Compound & Space group & Method & Remark & Total energy with respect to the Cccm structure [meV per atom] \\
\hline
Ta & Fm$\bar{3}$m & HSE06 & doubtful: it includes the strain energy of another functional's geometry & 159.1 \\